a single Mo adatom on Cu(111); transition-state theory on RPBE with r²SCAN+rVV10's prefactor (remark: the same calculation in r2SCAN+rVV10 missed its lab check on barriers; only a scale, as the barrier is under 3 kT); rate constant k_hop(25 °C) per path, easiest direction: 5.6e+11 s⁻¹; rate constant k_hop(100 °C) per path, easiest direction: 6.5e+11 s⁻¹; rate constant k_hop(250 °C) per path, easiest direction: 7.7e+11 s⁻¹; rate constant k_hop(400 °C) per path, easiest direction: 8.4e+11 s⁻¹
W adatom on a pseudomorphic monolayer of Ta on W(110); transition-state theory on RPBE with r²SCAN+rVV10's prefactor (remark: not checked against measurements; the added element's arrangement is assumed); rate constant k_hop(25 °C) per path, easiest direction: 66 s⁻¹; rate constant k_hop(100 °C) per path, easiest direction: 8200 s⁻¹; rate constant k_hop(250 °C) per path, easiest direction: 2e+06 s⁻¹; rate constant k_hop(400 °C) per path, easiest direction: 4.3e+07 s⁻¹
single Mo adatom on a 1-ML pseudomorphic Ir overlayer on Ru(0001); transition-state theory on r²SCAN+rVV10 (remark: not checked against measurements; the added element's arrangement is assumed); rate constant k_hop(25 °C) per path, easiest direction: 180 s⁻¹; rate constant k_hop(100 °C) per path, easiest direction: 21000 s⁻¹; rate constant k_hop(250 °C) per path, easiest direction: 5e+06 s⁻¹; rate constant k_hop(400 °C) per path, easiest direction: 1e+08 s⁻¹
isolated H adatom on Mo(110); transition-state theory on RPBE with r²SCAN+rVV10's prefactor (remark: the same calculation in r2SCAN+rVV10 missed its lab check on barriers; only a scale, as the barrier is under 3 kT); rate constant k_hop(25 °C) per path, easiest direction: 7.2e+11 s⁻¹; rate constant k_hop(100 °C) per path, easiest direction: 1.3e+12 s⁻¹; rate constant k_hop(250 °C) per path, easiest direction: 2.7e+12 s⁻¹; rate constant k_hop(400 °C) per path, easiest direction: 3.9e+12 s⁻¹
isolated W adatom on Ta(110); transition-state theory on PBEsol with r²SCAN+rVV10's prefactor (remark: the same calculation in r2SCAN+rVV10 missed its lab check on barriers); rate constant k_hop(25 °C) per path, easiest direction: 0.12 s⁻¹; rate constant k_hop(100 °C) per path, easiest direction: 54 s⁻¹; rate constant k_hop(250 °C) per path, easiest direction: 60000 s⁻¹; rate constant k_hop(400 °C) per path, easiest direction: 2.9e+06 s⁻¹